{"formula": "monoclinic Cs2H4AsPO8", "sg": "C2, No. 5", "xc": "r²SCAN", "atomic volume [Å3/atom]": 15}
{"formula": "Sn2CdS3", "sg": "I4/mmm", "xc": "r²SCAN", "lattice constant a [angstrom]": 4.076, "lattice constant c [angstrom]": 17.17, "D_calc [g/cc]": 5.194, "average nearest-neighbor distance [angstrom]": 2.645, "mean bond length at the S site for 6-fold coordination [angstrom]": 2.876}
{"formula": "monoclinic Ga4Ge4Te3S", "sg": "Pm, No. 6", "xc": "PET-OMat-S+D3(BJ) (machine-learned potential)", "atomic volume [Å3/atom]": 26}
{"formula": "trigonal TlBeSbCl6", "sg": "P3, No. 143", "case": "sheet, 2-layer", "xc": "rev-vdW-DF2", "me* [m_0]": 2.53}
{"formula": "monoclinic ZnFr2Te2", "sg": "C2/c, No. 15", "xc": "HSE06", "lattice constant a [angstrom]": 10.82, "b [angstrom]": 15.57, "lattice constant c [angstrom]": 7.256}
{"formula": "monoclinic AuRbSeS2", "sg": "C2/c, No. 15", "xc": "PET-MAD-S 1.6+D3(BJ) (machine-learned potential)", "lowest zone-center optical phonon frequency (negative if imaginary) [cm^-1]": 12.30}
{"formula": "C40 TaSi2", "sg": "P6422", "xc": "rev-vdW-DF2", "density of electronic states g(E) within roughly 0.4 eV on either side of the Fermi level [states/eV per atom]": 0.300}
{"formula": "orthorhombic Mn2Li4Br7Cl", "sg": "Imm2, No. 44", "case": "long dopant–dopant distance", "xc": "mBEEF", "remark": "doubtful: it includes the strain energy of another functional's geometry", "defect pairing energy (negative when pairing is favourable) [eV]": 0.022}
{"formula": "tetragonal GaAu2Ba5", "sg": "I4/mcm, No. 140", "case": "neutral antisite Au on the Ga sublattice, cell size N_atoms = 32", "xc": "r²SCAN+D4+SOC", "density of electronic states g(E) within roughly 0.4 eV on either side of the Fermi level [states/eV per atom]": 0.947}
{"formula": "orthorhombic copper indium sulfide(100) slab", "sg": "Pnma, No. 62", "case": "t_film = 19.2 Å", "xc": "HSE06", "surface formation energy [J/m2]": 0.2}
{"formula": "orthorhombic GaZn2La3", "sg": "Cmmm, No. 65", "xc": "r²SCAN+D3(BJ)", "formation energy per atom [eV/atom]": -0.4}
{"formula": "monoclinic Au6PdMg2(010) slab", "sg": "C2/m, No. 12", "case": "t_film = 3.9 Å", "xc": "HSE06", "work function Φ [eV]": 4.6}
{"formula": "orthorhombic CdMg2S2Se", "sg": "Cmc21, No. 36", "xc": "r²SCAN", "atomic volume [Å3/atom]": 25}
{"formula": "rhombohedral Zn3CdSeTe3", "sg": "R3m, No. 160", "case": "In-for-Cd substitution, 1-in-4 replacement", "xc": "BEEF-vdW", "computed maximum bandgap in the neighbourhood of the Fermi energy [eV]": 0.347, "computed HOMO-LUMO energy gap ΔEHL [eV]": 0.000}
{"formula": "Mg3GaSn4", "sg": "Pmmm", "case": "neutral H interstitial, 32-atom cell", "xc": "SCAN+rVV10", "density of electronic states g(E) within roughly 0.4 eV on either side of the Fermi level [states/eV per atom]": 0.395}
{"formula": "monoclinic Ga5InTe4S2", "sg": "Cm, No. 8", "xc": "r²SCAN", "remark": "doubtful: it includes the strain energy of another functional's geometry", "formation energy per atom [eV/atom]": -0.5}